[PET-OMAD-S (machine-learned potential)] MgCd2Zn2S5 [Imm2]: V/N = 22.0 A^3/atom
[rVV10] orthorhombic TiS₅ [Cmcm]: V/N = 20.9 A^3/atom
[r2SCAN] rhombohedral Ru₂PtNiAl₄ [R3̄m]: V/N = 13.0 A^3/atom
[rev-vdW-DF2] monoclinic InAl₃Ga₂Te₃Se₃ [Cm]: V/N = 29.1 A^3/atom
[HSE06] monoclinic Cs₂Tl₃Br₅ [C2/m]: V/N = 43.5 A^3/atom
[PBEsol] trigonal Ru₂Co [P3̄m1]: V/N = 12.4 A^3/atom
[PET-OMat-S (machine-learned potential)] Sc3Ni3Li2ZnAl3 [Imm2]: V/N = 14.8 A^3/atom
[SevenNet-l3i5 (machine-learned potential)] cubic Co₃Ga [Pm3̄m]: V/N = 11.6 A^3/atom
[PBEsol] orthorhombic Ru₃Co₃Ni₂ [Pmm2]: V/N = 11.6 A^3/atom
[PBEsol] orthorhombic PdPt₂AgO₆ [Cmmm]: V/N = 11.5 A^3/atom
[MACE-MPA-0+D3(BJ) (machine-learned potential)] monoclinic ordered Hf₀.₇₅Zr₀.₂₅Cl₂ [Cm] (remark: doubtful: it relaxed to a cell whose proportions differ from the given one's by over 8%): V/N = 22.7 A^3/atom
[BLYP] Cu2SiTe3 [Cm]: V/N = 29.5 A^3/atom